DFT results

With DD-RSH-CAM, we obtain for AlO4P (space group P-1, No. 2) an offset of the lowest direct gap above the band gap calculated with DD-RSH-CAM of 0.00 eV.
With the RPA on a reaction (on r2SCAN's orbitals), we obtain for AsSbSc2 (space group P6_3/mmc, No. 194) (reaction: uptake_H2) an energy released by reactive uptake of H2 in the random-phase approximation of 0.02 eV per molecule.